Calculated properties

[HSE12s] Sr2CdAgIn2 in Cm: density of states N(E) averaged over approximately EF ± 0.4 eV = 0.368 states/eV per atom, ΔE_mix vs. Imm2 SrAgIn and Imm2 SrCdIn = -5.535 meV atom⁻¹
[PET-OMat-S (machine-learned potential)] GaIn3As2BiSb in Cm: modulus of rigidity (Hill average) = 21.32 GPa, Young's modulus (Voigt–Reuss–Hill average) = 54.47 GPa, polycrystalline Poisson's ratio ν (Hill average) = 0.278, polycrystalline longitudinal sound velocity = 3.465 km s⁻¹, polycrystalline transverse sound velocity = 1.923 km s⁻¹, Debye temperature from elastic constants = 200.4 K
[EAM (force field)] AgCu2Pt in P-6m2: modulus of rigidity (Hill average) = 34.93 GPa, Young's modulus (Voigt–Reuss–Hill average) = 94.53 GPa, single-crystal elastic constant C11 = 195.9 GPa, single-crystal elastic constant C12 = 119.0 GPa, single-crystal elastic constant C13 = 57.80 GPa, single-crystal elastic constant C33 = 141.6 GPa
[HSE06] CdGaSbSe in R3m, -2% biaxial strain parallel to (0001): out-of-plane strain normal to (0001) = 1.185 %
[r2SCAN] In4AlPAs4 in Imm2, +2% [100] uniaxial strain: frequency of the lowest Γ-point optical mode (negative values denote imaginary frequencies) = 47.66 cm-1
[r2SCAN] Os4Al3Si in P4/mmm: mean atomic volume = 13.2 Å³/atom
[PBEsol] Pt2Cu5Ni in I4/mmm, -1% biaxial strain in the (100) plane: strain energy Es = 2.455 meV atom⁻¹, half-trace of the in-plane stress tensor (compression negative) = -3.247 GPa
[r2SCAN] KNaLiSb in R3m: E_f = -0.59 eV per atom
[r²SCAN+D3(BJ)] titanium trisulfide in Cmcm: calculated smallest direct gap = 0.405 eV [lab value: TiS3 (P21/m): band gap 1.3 eV]
[optB86b-vdW] HfZrC in Pmn21: density of states N(E) averaged over approximately EF ± 0.2 eV = 0.679 states/eV per atom
[LDA] InGaAl2P2Sb2 in P2: mean atomic volume = 25.0 Å³/atom
[PBEsol] Mg2Ga3 in R-3m: E_f = -0.09 eV per atom
[r2SCAN] Ba2TiSnO6 in C2/m, lattice parameters set to Ba2PbSnO6 values (remark: without LO-TO splitting): highest Γ-point phonon frequency = 626 cm-1
[HSE06] MgHgSe2 in P-4m2: calculated band-gap energy = 1.47 eV
[PBEsol] KNaGe2H6 in Pm (remark: doubtful: the cell and its end members may not have kept one structure): ΔE_mix vs. P21/m KGeH3 and P21/m NaGeH3 = 10.52 meV atom⁻¹
[r2SCAN] BeHgS2 in Cm, -0.75% biaxial strain parallel to (001): frequency of the lowest Γ-point optical mode (negative values denote imaginary frequencies) = 20.01 cm-1, average high-frequency dielectric constant = 6.747, orientationally averaged refractive index in the long-wavelength limit = 2.598